Simulation summary

| compound | space group | case | method | remark | result |
|---|---|---|---|---|---|
| amorphous Al2O3 with 7.2×10¹⁴ OH/cm² | - | reaction C6H15OSi* + H* → C6H16OSi at a full inhibitor layer of butyl(dimethylamino)dimethylsilane (bound by SiMe2(nBu)(NMe2) + H* → SiC6H15* + C2H7N; 2.7 per nm²), slab cell with a surface area of 1.11 nm² | rev-vdW-DF2//r²SCAN+rVV10 | r2SCAN+rVV10 missed its lab check on layers' densities and losses; one patch of a glass that a learned potential made; the slab has a lower form | activation energy barrier 0.36 eV; ΔE_rxn to the adsorbed products 0.22 eV; overall reaction energy to the desorbed, non-interacting products 1.29 eV; desorption energy of the gaseous by-product 1.08 eV |
| amorphous InGaZnO4 (cooled at 3 K/ps) | - | Ga atom (bonded to 4 O at 1.84 to 1.87 Å), defect-free, quenched sample 4 | HSE06 on r²SCAN geometries | such values missed their lab check; a learned potential made the glass | C_Q(⁷¹Ga) 17.2 MHz |
| SrPd5 | P6/mmm | (10-10) single crystal, in-plane transport perpendicular to [0001], fully diffuse surface scattering (p = 0) | r²SCAN + a Boltzmann size-effect model | not checked against measurements; its bulk resistivity comes from a calculation that missed its lab check | 295 K resistivity of a square nanowire, 5 nm × 5 nm cross-section 45.3 uOhm cm; 295 K resistivity of a square nanowire, 10 nm × 10 nm cross-section 33.6 uOhm cm; 295 K resistivity of a square nanowire, 20 nm × 20 nm cross-section 27.6 uOhm cm |
| the gas-phase reaction BF3(NHMe2) → BF3 + HNMe2 | - | - | a collision-limit estimate on ωB97M-V//PBE0-D3(BJ) | not checked against measurements | upper-limit estimate of log10(k∞ / s⁻¹) at T = 200 °C 5.7; upper-limit estimate of log10(k∞ / s⁻¹) at T = 300 °C 7.9; upper-limit estimate of log10(k∞ / s⁻¹) at T = 400 °C 9.4 |